Formula & Case & Method & Remark & ⁶⁷Zn quadrupolar coupling constant C_Q [MHz] \\
\hline
amorphous phase of InGaZnO$_4$ (3 K/ps quench) & Zn atom (bonded to 5 O at 2.00 to 2.12 Å), defect-free quenched configuration #1 & r2SCAN with semicore states & such values missed their lab check; a learned potential made the glass; the sign means little, as η is near 1 & 14.2 \\